{"formula": "2H-AlN", "case": "aluminum-site nickel, charge 0, spin 3/2, about C3v symmetry, nucleus: Ni with 4 N at 1.93 to 1.95 Å, part of the defect and with the most spin", "xc": "HSE06", "remark": "transition-metal guests' couplings missed their lab check; the orbital term is left out, and may be large", "⁶¹Ni anisotropic hyperfine coupling (A∥ − A_iso)/2 [MHz]": 2.48}